Simulation summary

vacant Ge site near the interface between a SiO2 layer and the underlying Si0.75Ge0.25(110) held at the in-plane lattice constant of Si, depth in Si0.75Ge0.25 = 4.8 Å relative to interface 1, first-shell neighbours 1×Ge, 3×Si by DFT-HSE06 (remark: one site in one model; one charge is only metastable; the defect moves or rebonds away from this site; its rebonding leaves an atom further out short of a bond; not converged with the cell's size; this method missed its lab check) → thermodynamic charge-state transition energy (-2/-3) from the valence band top of Si0.75Ge0.25 1.08 eV, trap depth below the Si0.75Ge0.25 conduction band edge, -2/-3 transition -0.19 eV, thermodynamic transition level ε(-2/-3) relative to the valence band maximum of amorphous SiO2 4.90 eV, energy from the -2/-3 transition level up to the amorphous SiO2 CBM 2.57 eV, thermodynamic charge-state transition energy (-3/-4) from the valence band top of Si0.75Ge0.25 1.18 eV, trap depth below the Si0.75Ge0.25 conduction band edge, -3/-4 transition -0.29 eV